First-principles data

Task: estimate the HSE06 result for a Si dangling bond (backed by three Si, a model of the Pb1 centre) with Sb in place of the Si near the interface of Si4O5N2/Si(001) (d_int = 1.1 Å (in Si, from interface #2)) (remark: one site in one model; this method missed its lab check).
Answer: isotropic Sb-121 hyperfine coupling constant of the atom with the largest spin density, charge state +1 -78.9 MHz